When GeSb2Te4 (R3m) is calculated with optB88-vdW, the average volume per atom is 33 Å^3/atom. We ran PBEsol on a (100) film of NaHS (about 11 Å thick (on the ordered crystal's own axes), with K for the outermost Na) and found that its ionisation energy is 4.1 eV. When STeW (R3m, no. 160) is calculated with optB88-vdW, the average volume per atom is 22 Å^3/atom. We ran PBEsol on the (010) surface of SrPb (Cmcm) (12.2 Å film) and found that its DOS within ~0.2 eV of EF is 0.414 states/eV per atom. We ran PBE on a neutral Sn vacancy (VSn) in beta-N4Sn3 (28-atom cell) and found that its average outward displacement of the defect's nearest neighbors is 0.111 Å and its largest atomic shift in the host crystal is 0.643 Å. We ran PBEsol on the (010) LiNaO4Ti2 surface (C2/m, no. 12) (4.4 Å film) and found that its ⟨dNN⟩ is 1.977 Å, its z_max − z_min of the slab's atomic positions is 3.488 Å and its shortest interatomic distance is 1.883 Å. We ran PET-OMat-S (machine-learned potential) on Ba4NP3Pd8Sb4 (I4mm, no. 107) (remark: doubtful: it relaxed to a cell whose proportions differ from the given one's by over 8%) and found that its highest Γ-point phonon frequency of the simulation cell is 272.0 cm⁻¹ and its excess enthalpy over a mechanical mixture of P4mm BaPd2PSb and P4mm BaPd2NSb is 13.20 meV/atom. When a sheet of PtS2 (P-3m1) (4 layers) is calculated with PBE+D3(BJ), the CBM effective mass is 0.36 m_0.